Calculated properties

When Ni2TiO4 (Cmmm) is calculated with DFT (r2SCAN), the maximum local magnetic moment is 1.58 Bohr magnetons, the saturation magnetic polarisation Js is 0.00 T and the energy of the lowest non-ferromagnetic order relative to the ferromagnetic state is -151 meV per magnetic atom.

We ran DFT (PBE) on PrSiB3 (I-4m2, No. 119) (ISPIN = 1) and found that its V/N is 13.3 A^3/atom.